BaRhO6I (space group P312) by r2SCAN (remark: doubtful: two programs disagree under PBEsol) -> ΔHf -1.38 eV per atom
Fe2TlSe2 (space group I4/mmm) by PET-OMat-S (machine-learned potential) -> ΔHf -0.21 eV per atom